DFT results

tetragonal SrP2F12 in P-4m2, tetragonal
functional: r2SCAN+rVV10
V/N: 13.6 Å³ per atom

orthorhombic Al2InN3 in Cmc2_1, orthorhombic
functional: an optimally tuned hybrid (PBE-based)
tuned percentage of short-range HF exchange: 21.8 %
position variance ⟨r²⟩ − ⟨r⟩² of the tuning Wannier function: 1.95 Å²